Computed values

| crystal | symmetry | system | functional | remark | result |
|---|---|---|---|---|---|
| Mo₂ReSSe₅ | Cm | at 8 GPa | OFR2 | - | density of states within about 0.2 eV of the Fermi level 0.411 states/eV per atom |
| Pr₂ZnSi | P4/mmm | - | PBEsol+SOC | doubtful | density of states within about 0.2 eV of the Fermi level 3.761 states/eV per atom |
| Pd₅Cu₃ | P4/mmm | - | HSE | - | density of states within about 0.2 eV of the Fermi level 0.413 states/eV per atom |
| Ti4Ag3 | I4/mmm | - | GAM | - | density of states within about 0.2 eV of the Fermi level 0.633 states/eV per atom |
| Pt₃Co₅Pd₂ | P3m1 | on the lattice of Fe3Co5Pd2 | mTASK | - | density of states within about 0.2 eV of the Fermi level 0.738 states/eV per atom; spin polarisation near the Fermi level -65.45 %; largest spin moment on one atom 2.274 μB |
| IrNi₅ | P6̄2m | at 16 GPa | vdW-DF-cx | - | density of states within about 0.2 eV of the Fermi level 1.735 states/eV per atom; spin polarisation near the Fermi level -35.46 %; largest spin moment on one atom 0.594 μB |
| ZrRuCo4 | F-43m | - | GGA-PBEsol | - | density of states within about 0.2 eV of the Fermi level 1.119 states/eV per atom; spin polarisation near the Fermi level -57.07 %; largest spin moment on one atom 1.444 μB |
| YPdAl₅ | P4/mmm | +0.5% uniaxial strain along [100] | r²SCAN | - | density of states within about 0.2 eV of the Fermi level 0.288 states/eV per atom; energy relative to the unstrained cell 0.260 meV/atom; uniaxial stress, positive in tension 0.914 GPa |
| SrPdAs | P6̄m2 | - | HSE | doubtful: the average over energy may be far from the value at the Fermi level itself, and can even change the other way | density of states within about 0.2 eV of the Fermi level 0.365 states/eV per atom |
| TiNiCuAl | P-3m1 | on the lattice of HfNiCuAl | r2SCAN+rVV10 | - | density of states within about 0.2 eV of the Fermi level 0.504 states/eV per atom |
| PtAu5 | P2/m | - | BEEF-vdW | - | density of states within about 0.2 eV of the Fermi level 0.314 states/eV per atom |
| LaScP2 | R-3m | on the lattice of LaYP2 | r²SCAN | - | density of states within about 0.2 eV of the Fermi level 0.060 states/eV per atom |